According to r²SCAN, N on O's site next to Ti on In's site in bixbyite In2O3 in Ia-3 (charge +2, on the In site with 6 O at 2.13 to 2.23 Å, atom: N with 1 O at 1.51 Å, 1 Ti at 1.93 Å and 2 In at 2.36 Å, part of the defect) has a Bader charge of N (ground state) of -0.84 e.
According to r2SCAN on r2SCAN+rVV10 geometries, an N atom (in C11H25HfN3; bonded to 2 C and Hf) of reacted HfCp(NMe2)3 (turned into C11H25HfN3 (with H2 from the slab, on O)) on hydroxylated β-Ga$_2$O$_3$(010) at a terminal OH coverage of 5.8 nm⁻² and a bridging OH coverage of 5.8 nm⁻² (areal coverage of 0.73 per square nanometer) (remark: other products may be lower) has a Bader charge of N (ground state) of -1.27 e, a Bader charge of N (with the core hole, counting its charge) of -1.19 e and an adsorbate's gain of Bader electrons with the core hole (which overstates the charge transfer) of 0.15.
At the r²SCAN level, Ga-site Hg ($\mathrm{Hg_{Ga}}$) in wurtzite GaN (q = -1) shows a Bader charge of N (mean over 4 atoms 2.2 Å from the defect's centre) of -1.53 e and a Bader charge of Ga (mean over 11 atoms 3.2 Å from the defect's centre) of 1.62 e.
According to r2SCAN on r2SCAN+rVV10 geometries, an N atom (in C6H18N3Ti; bonded to 2 C and Ti; one of 3 alike) of the adsorbed product of the step Ge-H* + Ti(NMe2)4 → Ge-Ti(NMe2)3* + HNMe2 on Ge(100)-(2×1), with one H on each dimer atom (coverage 0.78 per nm²) (remark: the product may have lower forms) has a Bader charge of N (ground state) of -1.26 e, a Bader charge of N (with the core hole, counting its charge) of -1.19 e and an adsorbate's gain of Bader electrons with the core hole (which overstates the charge transfer) of 0.26.
According to r²SCAN, Al-site Y next to Al-site Zr ($\mathrm{Y_{Al}}$–$\mathrm{Zr_{Al}}$) in wurtzite AlN in P6$_3$mc, #186 (q = +1) has a Bader charge of N (one atom 1.3 Å from the defect's centre) of -2.06 e, a Bader charge of N (one atom 2.0 Å from the defect's centre) of -2.20 e, a Bader charge of N (mean over 2 atoms 2.7 Å from the defect's centre) of -2.27 e, a Bader charge of N (mean over 2 atoms 3.1 Å from the defect's centre) of -2.19 e, a Bader charge of N (mean over 2 atoms 3.3 Å from the defect's centre) of -2.40 e and a Bader charge of N (one atom 3.6 Å from the defect's centre) of -2.28 e.
According to r2SCAN on r2SCAN+rVV10 geometries, an N atom (in C6H16NSi; bonded to 2 C and Si) of reacted SiH3(NiPr2) (split into C6H16NSi (on Hf and O) and H (on Hf)) on bare (001) surface of monoclinic HfO$_2$ (areal coverage of 0.95 per square nanometer) (remark: the surface is metastable, as it has a lower form; other products may be lower) has a Bader charge of N (ground state) of -1.56 e, a Bader charge of N (with the core hole, counting its charge) of -1.34 e and an adsorbate's gain of Bader electrons with the core hole (which overstates the charge transfer) of 0.13.
According to r2SCAN on r2SCAN+rVV10 geometries, an N atom (bonded to 2 C and Hf, and to Ta of the surface; N-C 1.47 to 1.48 Å, N-Hf 2.13 Å, N-surface Ta 2.37 Å) of intact adsorbed Hf(NEtMe)4 on distorted, bare (100) slab of cubic TaN (areal coverage of 0.65 per square nanometer) (remark: the thin slab distorts; the surface is metastable, as it has a lower form; the hole is probably overscreened in this small cell) has a Bader charge of N (with the core hole, counting its charge) of -1.20 e and an adsorbate's gain of Bader electrons with the core hole (which overstates the charge transfer) of 0.60.
At the r2SCAN on r2SCAN+rVV10 geometries level, an N atom (in a molecule with no bond to the surface; bonded to 2 C and Zr; accepting an H bond from O; one of 3 alike) of intact adsorbed ZrCp(NMe2)3 on hydroxylated α-Al$_2$O$_3$ (0001) facet with bridge-bonded OH at a surface concentration of 15.3/nm² (areal coverage of 0.73 per square nanometer) shows a Bader charge of N (ground state) of -1.30 e, a Bader charge of N (with the core hole, counting its charge) of -1.21 e, an adsorbate's gain of Bader electrons with the core hole (which overstates the charge transfer) of 0.07 and a range of the initial-state N 1s shifts over the like atoms (highest less lowest) of 0.21 eV.
According to r²SCAN, a N-on-B antisite next to N-site O ($\mathrm{N_{B}}$–$\mathrm{O_{N}}$) in h-BN in P6$_3$/mmc, #194 (at the measured lattice, charge +1, atom: N with 2 N at 1.32 Å, part of the defect) has a Bader charge of N (ground state) of 0.05 e.
According to r2SCAN on r2SCAN+rVV10 geometries, an N atom (bonded to H, C and N; donating an H bond to O) of intact adsorbed 1,2,4-triazole on hydroxylated (001) surface of anatase TiO$_2$ with 4.7 terminal OH groups per nm² (areal coverage of 0.78 per square nanometer) (remark: the real surface's full reconstruction is left out) has a Bader charge of N (ground state) of -0.93 e, a Bader charge of N (with the core hole, counting its charge) of -0.98 e and an adsorbate's gain of Bader electrons with the core hole (which overstates the charge transfer) of 0.15.
At the r2SCAN on r2SCAN+rVV10 geometries level, an N atom (bonded to 2 H and C, and to Si of the surface) of intact adsorbed tBuNH2 on clean (010) face of orthorhombic NiSi (Pnma, shortest axis b) (areal coverage of 0.89 per square nanometer) (remark: the thin slab distorts; the surface is metastable, as it has a lower form) shows a Bader charge of N (ground state) of -1.39 e, a Bader charge of N (with the core hole, counting its charge) of -1.42 e and an adsorbate's gain of Bader electrons with the core hole (which overstates the charge transfer) of 0.42.
According to r2SCAN on r2SCAN+rVV10 geometries, an N atom (in C8H21N3Ta; bonded to 2 C and Ta) of the adsorbed product of the step N-Ta(NtBu)(NEt2)2* + NH3 → N-Ta(NtBu)(NH2)(NEt2)* + HNEt2 (earlier: Ta(NtBu)(NEt2)3 binds at N-H and loses NEt2 as HNEt2) on (0001) face of beta-Si$_3$N$_4$ bearing 6.0 NH$_2$ and 6.0 NH species per square nanometre (areal coverage of 0.67 per square nanometer) (remark: the product may have lower forms) has a Bader charge of N (ground state) of -1.29 e, a Bader charge of N (with the core hole, counting its charge) of -1.19 e and an adsorbate's gain of Bader electrons with the core hole (which overstates the charge transfer) of 0.16.